{"compound": "SrK3F5", "space_group": "P2_1/m, no. 11", "method": "PET-MAD, harmonic, on a structure that the potential relaxed and DFT didn't", "lowest zone-center optical phonon frequency (MLIP, imaginary shown as negative) [1/cm]": 10, "highest Γ-point phonon frequency without LO-TO splitting (machine-learning potential) [1/cm]": 383, "lowest phonon frequency at cell-doubling wavevectors from a machine-learning potential (negative if imaginary) [1/cm]": 5, "largest imaginary phonon frequency from a machine-learning potential (given as negative, 0 if none) [1/cm]": 0, "maximum phonon frequency (machine-learning potential) [1/cm]": 404, "MLIP-predicted mean phonon wavenumber [1/cm]": 178}
{"compound": "Ni2V4Y3", "space_group": "Fddd, no. 70", "method": "r²SCAN", "magnetic moment [μB/atom]": 0.00}
{"compound": "Sr3NiPt5", "space_group": "P-3m1", "method": "r²SCAN", "magnetic moment [μB/atom]": 0.00}
{"compound": "tetragonal spinel Cr2FeO4", "method": "r²SCAN+U", "bulk modulus [GPa]": 193, "experimental value": "Cr2FeO4 (chromite, spinel, Fd-3m): bulk modulus = 203.3 GPa (single crystal, 298 K, adiabatic)"}